monoclinic La5Y5Th5H4O20F6 (#8), Ca_Y by r2SCAN, against HSE06's band edges → energy of the defect's acceptor level (E_VBM = 0) 1.02 eV, trap depth of the deepest defect level, relative to the nearest band edge 1.02 eV
orthorhombic GaO (#61), N_O by r2SCAN, against HSE06's band edges → energy of the defect's acceptor level (E_VBM = 0) 1.12 eV, trap depth of the deepest defect level, relative to the nearest band edge 1.12 eV
rhombohedral PbLaRhTiO6 (#146), Al_Ti by r2SCAN, against HSE06's band edges → energy of the defect's acceptor level (E_VBM = 0) 0.27 eV, trap depth of the deepest defect level, relative to the nearest band edge 0.27 eV
ScIrS3 (R-3), Mg on Sc's site by a hydrogen-like model (on r2SCAN's band mass) (remark: a hydrogen-like estimate) → energy of the defect's acceptor level (E_VBM = 0) 0.03 eV, trap depth of the deepest defect level, relative to the nearest band edge 0.03 eV
monoclinic Y2ScIrS6 (#14), Ca_Y by a hydrogen-like model (on r2SCAN's band mass) (remark: a hydrogen-like estimate) → energy of the defect's acceptor level (E_VBM = 0) 0.03 eV, trap depth of the deepest defect level, relative to the nearest band edge 0.03 eV
rhombohedral Cu7GaAl6O14 (#148), N_O by r2SCAN, against HSE06's band edges → energy of the defect's acceptor level (E_VBM = 0) 0.69 eV, trap depth of the deepest defect level, relative to the nearest band edge 0.69 eV, peak position of the acceptor luminescence band 2.49 eV, classical barrier for nonradiative carrier capture 9.22 eV
rhombohedral Ag3AlSb2S6 (#148), Pd_Ag by r2SCAN+rVV10, against HSE06's band edges → energy of the defect's acceptor level (E_VBM = 0) 0.39 eV, trap depth of the deepest defect level, relative to the nearest band edge 0.39 eV, peak position of the acceptor luminescence band 1.44 eV, classical barrier for nonradiative carrier capture 3.52 eV
tetragonal AgAlSnS4 (#82), Be_Al by r2SCAN, against HSE06's band edges → energy of the defect's acceptor level (E_VBM = 0) 0.65 eV, trap depth of the deepest defect level, relative to the nearest band edge 0.65 eV, peak position of the acceptor luminescence band 1.80 eV, classical barrier for nonradiative carrier capture 3.20 eV
BiAsO3 (P21/c), Ge on As's site by r2SCAN+rVV10, against HSE06's band edges → energy of the defect's acceptor level (E_VBM = 0) 1.29 eV, trap depth of the deepest defect level, relative to the nearest band edge 1.29 eV
tetragonal LiBe2InTe4 (#82), Na_Be by r2SCAN, against HSE06's band edges → energy of the defect's acceptor level (E_VBM = 0) 0.25 eV, trap depth of the deepest defect level, relative to the nearest band edge 0.25 eV, peak position of the acceptor luminescence band 1.65 eV, classical barrier for nonradiative carrier capture 6.26 eV
In3AlSeS5 (P31), Zn on In's site by r2SCAN, against HSE06's band edges → energy of the defect's acceptor level (E_VBM = 0) 1.27 eV, trap depth of the deepest defect level, relative to the nearest band edge 1.27 eV
rhombohedral Sn3Ge5O12 (#148), N_O by r2SCAN+rVV10, against HSE06's band edges → energy of the defect's acceptor level (E_VBM = 0) 0.90 eV, depth of the deepest nitrogen defect level 0.90 eV
γ-CuI, Te_I by r2SCAN, against HSE06's band edges → energy of the defect's acceptor level (E_VBM = 0) 0.33 eV, trap depth of the deepest defect level, relative to the nearest band edge 0.33 eV, peak position of the acceptor luminescence band 2.28 eV, classical barrier for nonradiative carrier capture 22.46 eV
Cu2SiTe3 (Cc), interstitial H by a hydrogen-like model (on r2SCAN's band mass) (remark: a hydrogen-like estimate) → energy of the defect's acceptor level (E_VBM = 0) 0.03 eV, trap depth of the deepest defect level, relative to the nearest band edge 0.03 eV
triclinic Cs2Sb2TeS3 (#2), Sn_Sb by r2SCAN+rVV10, against HSE06's band edges → energy of the defect's acceptor level (E_VBM = 0) 0.96 eV, trap depth of the deepest defect level, relative to the nearest band edge 0.96 eV
Cs2Zn3S4 (Ibam), K on Zn's site by r2SCAN, against HSE06's band edges → energy of the defect's acceptor level (E_VBM = 0) 1.09 eV
6H-BN, C_N by r2SCAN+rVV10, against HSE06's band edges → energy of the defect's acceptor level (E_VBM = 0) 1.27 eV, depth of the deepest carbon defect level 1.27 eV
orthorhombic BaTeS3 (#62), Sb_Te by r2SCAN, against HSE06's band edges → energy of the defect's acceptor level (E_VBM = 0) 1.04 eV, trap depth of the deepest defect level, relative to the nearest band edge 1.04 eV
monoclinic BaPbS2 (#14), K_Ba by r2SCAN, against HSE06's band edges → energy of the defect's acceptor level (E_VBM = 0) 0.25 eV, trap depth of the deepest defect level, relative to the nearest band edge 0.25 eV, peak position of the acceptor luminescence band 1.54 eV, classical barrier for nonradiative carrier capture 1.35 eV
K2NiF4-type Ba2SnO4, Cl_i by r2SCAN, against HSE06's band edges → energy of the defect's acceptor level (E_VBM = 0) 1.73 eV, trap depth of the deepest defect level, relative to the nearest band edge 1.73 eV
trigonal BaCu2GeS4 (#152), P_S by r2SCAN, against HSE06's band edges → energy of the defect's acceptor level (E_VBM = 0) 1.07 eV, trap depth of the deepest defect level, relative to the nearest band edge 1.07 eV, classical barrier for nonradiative carrier capture 1.44 eV
HgBe7Te8 (P-42m), As on Te's site by r2SCAN, against HSE06's band edges → energy of the defect's acceptor level (E_VBM = 0) 0.22 eV, trap depth of the deepest defect level, relative to the nearest band edge 0.22 eV
K3Ca12Bi4Se3I3Br6 (Pm-3n), Na on Ca's site by r2SCAN, against HSE06's band edges → energy of the defect's acceptor level (E_VBM = 0) 0.37 eV, trap depth of the deepest defect level, relative to the nearest band edge 0.37 eV, peak position of the acceptor luminescence band 1.44 eV, classical barrier for nonradiative carrier capture 1.16 eV
orthorhombic CdBe2Se3 (#36), Li_Be by r2SCAN, against HSE06's band edges → energy of the defect's acceptor level (E_VBM = 0) 0.37 eV, trap depth of the deepest defect level, relative to the nearest band edge 0.37 eV